Computed values

CdY4Zn2Al [R-3m, #166] was studied in LDA, where its near-Fermi-level density of states (DOS, window half-width ≈ 0.2 eV) equals 0.923 states/eV per atom.
InMnGaF6 [P312, #149] (+1.5% biaxial strain parallel to (0001)) was studied in PET-OMat-S (machine-learned potential), where its E_strain equals 2.099 meV atom⁻¹ and its average in-plane stress (tensile positive) equals 1.310 GPa.